Computed values

Task: estimate the r2SCAN+rVV10 result for the reaction Zr* + 4 F* + 2 N2H4(g) → ZrF4(N2H4)2(g) at the added Zr atom (originally bonded to 6 F) on β-ZrF4(100) with one added ZrF4 unit (1.54 nm² cell) (remark: not checked against measurements).
Answer: net reaction energy per atom removed -0.21 eV

Q: What does BEEF-vdW on rescaled rev-vdW-DF2 geometries give for the Ru/Si-terminated CsCl-type RuSi(110) surface with one top-plane Si atom replaced by Sc (remark: the same calculation in rev-vdW-DF2 missed its lab check on pure metals)?
A: The substitution energy of Sc for Si relative to bulk Sc and bulk Si is -0.98 eV and the segregation energy relative to the equivalent site 4.2 Å below the surface (negative if this site is favored) is -0.21 eV.

Q: What does HSE06 on r2SCAN geometries give for an In atom (bonded to 5 O; 3.77 Å from the defect) at an O vacancy with one H 3.8 Å away (charge -1; as H on metal; the missing O was bonded to 3 Ga; the metals nearest to the vacant site are Ga at 1.4 Å, In at 2.1 Å, Zn at 2.4 Å, Ga at 3.3 Å and Ga at 3.4 Å) in a-In–Ga–Zn–O with cation ratio In:Ga:Zn = 1:3:2 (remark: such values missed their lab check, which had only other elements; a learned potential made the glass; metals trap two of the electrons, and in HSE06 such forms are almost never as stable as charge +1)?
A: The nuclear quadrupole interaction constant C_Q(¹¹⁵In) is -319 MHz.

Task: estimate the rev-vdW-DF2 result for the reaction CH3C(CH)CH3* → CH3C(C)CH3* + H* on Al/Ru-terminated RuAl(110).
Answer: r(C···H) of the scissile bond in the transition structure 1.34 angstrom, magnitude of the imaginary vibrational wavenumber at the saddle point, slab kept rigid 179 cm-1, net Bader charge on the adsorbate in the activated complex -0.70 e and ZPE difference between transition state and initial state -0.14 eV

Q: What does optB88-vdW//rev-vdW-DF2 give for the loss of one H atom from adsorbed (CH3)2NNH2 to the Ir(111) surface, leaving CH3N(CH2)NH2* and H*, at a CH2CHCH2 precoverage of 2.9 per nm² (1.03 nm² surface supercell) (remark: the same calculation in rev-vdW-DF2 missed its lab check on clean surfaces' barriers; the layer rearranges into a higher form than its reference, and a lower one may exist; any barrier to entering the layer is left out)?
A: The apparent activation barrier, referenced to the gas-phase reactant is -0.38 eV.

Task: estimate the HSE06 (partly with r2SCAN force constants) + T-matrix and Boltzmann transport result for the point defect Au_C in zinc-blende SiC (charge state +1, free-carrier scattering neglected, defect concentration 1 × 10²⁰ cm⁻³) (remark: the same calculation in r2SCAN missed its lab check on dopants that give free carriers; the defect's scattering is probably a little low; rough, as its electronic state depends on the k-points; the force constants are rough).
Answer: phonon thermal conductivity at 300 K with defect-induced force-constant changes but no mass difference 246 W/m·K

Task: estimate the CCSD(T)//ωB97X-D3(BJ) result for gaseous Sc(NH2)(OEt)2 (name: amidodiethoxoscandium) (remark: not checked against measurements).
Answer: VIE 8.90 eV, adiabatic ionization energy 8.23 eV, electron affinity E(optimized neutral) − E(optimized anion) 0.26 eV and vertical electron detachment energy of the anion 0.46 eV

Q: What does r2SCAN+rVV10 give for a surface F atom (bonded to 2 Hf; 0.3 Å below the adsorbate-free surface's top heavy atom; one of 2 alike) beside intact adsorbed TaCl5 on fluorinated monoclinic HfO2(-111), with 18.3 F per nm² (coverage 0.76 per nm²) (remark: the surface is metastable, as it has a lower form; partly dissociated, with a bond stretched by over 18%; a bond of the surface opens)?
A: The min. F-Hf bond distance is 1.98 angstrom and the maximum F–Hf bond length is 2.40 angstrom.